Calculated properties

Calculations on a neutral Sn-on-In antisite (next to 1 In, 6 Ni and 2 Sn) in Ni2InSn (Pmm2) (24-atom cell) with hybrid DFT (HSE06) yield a DOS near E_F (about ±0.4 eV) of 0.346 states/eV per atom. Calculations on Nb substituting for Pt (4-fold site) in Pt2Si (P31m) (1 in 18) with BLYP yield a DOS near E_F (about ±0.4 eV) of 0.326 states/eV per atom. With DFT (LDA), we obtain for Sr3RhN3 (P63/m) a DOS near E_F (about ±0.4 eV) of 0.634 states/eV per atom. Calculations on Al substituting for Ga in Ti2Ni4CdGa (P4/mmm) (1 in 4) with DFT (PBEsol) yield a DOS near E_F (about ±0.4 eV) of 0.952 states/eV per atom. Calculations on a Ta-for-vanadium substitution (site 1 of 3) in NbVNi (#38) (1 in 12) with HSE03 yield a DOS near E_F (about ±0.4 eV) of 0.837 states/eV per atom. With DFT (PBEsol), we obtain for Ta2WAl (#123) a DOS near E_F (about ±0.4 eV) of 0.591 states/eV per atom. Calculations on an In-for-Ge substitution in CaRh2GeP (#107) (20% In) with revTPSS yield a DOS near E_F (about ±0.4 eV) of 0.461 states/eV per atom. Calculations on a neutral Pb vacancy in PbPdO2 (#74) (32-atom cell) with hybrid DFT (HSE06) yield a DOS near E_F (about ±0.4 eV) of 0.251 states/eV per atom. With DFT (PBEsol), we obtain for a neutral Sn vacancy (site 3 of 3) in ordered Sn0.3Ge0.7 (#44) (30-atom cell) a DOS near E_F (about ±0.4 eV) of 0.267 states/eV per atom. Calculations on neutral N in an interstitial position in Ag3In4Sn (#156) (32-atom cell) with SOGGA11 (remark: doubtful) yield a DOS near E_F (about ±0.4 eV) of 0.378 states/eV per atom. With r2SCAN+SOC, we obtain for a neutral Ir vacancy in Sr2Ir2GaSi (#99) (24-atom cell) a DOS near E_F (about ±0.4 eV) of 0.493 states/eV per atom. With DFT (r2SCAN), we obtain for Sn substituting for Al in HfRhAl (Pnma) (1 in 8) a DOS near E_F (about ±0.4 eV) of 0.479 states/eV per atom.